* Lu4B3C4 (P-1), r2SCAN structure, axes a < b < c: hybrid DFT (HSE06) v_F (Fermi-surface average) 7.51 ×10⁵ m/s
* hydroxylated α-cristobalite SiO2(101) with 4.9 single silanols per nm², reaction O-SiMe3* + NH3 → O-H* + SiMe3(NH2) (inhibitor's displacement; following O-H* + SiMe3(NMe2) → O-SiMe3* + HNMe2; the grafted Si is bonded to one O of the surface), 1.63 nm² cell: HSE06-D3(BJ)//r2SCAN+rVV10 (remark: not checked against measurements) reactant adsorption energy (negative if bound) -0.70 eV, ΔE_rxn from the separated reactants to the separated products 1.13 eV, energy change from separated reactants to products still adsorbed on the surface 0.22 eV, E_des of the gaseous product 0.90 eV
* (La, Ta) co-doped monoclinic ZrO2 (P21/c) with 6.25% La and 6.25% Ta on the cation sites, stress-free, one quasi-random Zr28La2Ta2O64 cell: hybrid DFT (HSE06) (remark: not checked against measurements) average high-frequency dielectric constant ε_∞ 4.52
* aqueous SiF3-CH2SiH3 + H2O reaction (Si–C cleavage, cluster model of SiC or SiCO), 3 further explicit waters, in pure water, associative path: DLPNO-CCSD(T)/CBS//B3LYP-D4 plus ωB97M-V/SMD solvation (remark: this method missed its lab check) G_rel of the product complex (25 °C, reference: infinitely separated reactants) -40.0 kJ mol⁻¹
* Ge(100)-(2×1) with the dangling bond of each dimer atom saturated by H, band of the antisymmetric C-H stretch of CH3 bonded to C (6 modes per cell) at the reacting site after the step Ge-H* + Hf(NEtMe)4 → Ge-Hf(NEtMe)3* + HNEtMe, 1.3 nm² cell: DFT (PBEsol) (remark: the product may have lower forms) average bond length for the stretching mode 1.103 Å
* product complex of the vapor-phase ligand redistribution WOCl4 + Zn(C2H5)2 → WO(C2H5)Cl3 + Zn(C2H5)Cl, singlet: ωB97X-D3(BJ) r(Zn–Cl) for the bond made in the reaction 2.31 Å, Mayer bond order (MBO) of the Zn–Cl bond created during the reaction 0.58
* gas-phase dissociative ionization e⁻ + iPrOH → iPr + OH⁺ + 2 e⁻, parent molecule: isopropanol: B2GP-PLYP-D3(BJ)//ωB97X-D3(BJ) (remark: this method's mean absolute error is over its lab check's limit) thermodynamic energy threshold E_thr at 0 K 16.85 eV
* BCl2(O2CH)⁻(g) → BCl(O2CH)(g) + Cl⁻(g): ωB97M-V//ωB97X-D3(BJ) (remark: not checked against measurements) dissociation energy D_0 1.62 eV